First-principles data

With GW (G₀W₀@PBEsol), we obtain for sphalerite ZnTe (P = 2 GPa) a calculated smallest direct gap of 2.427 eV. When ZnTe (cubic, F-43m) at ambient pressure is measured, the band gap is 2.25 eV (300 K).

Calculations on zincblende ZnS (F-43m, no. 216) (sheared by +4.5% between the [001] and [110] axes) with r²SCAN yield a calculated smallest direct gap of 2.593 eV. Experimentally, unstrained ZnS (sphalerite, F-43m) has a band gap of 3.67 eV.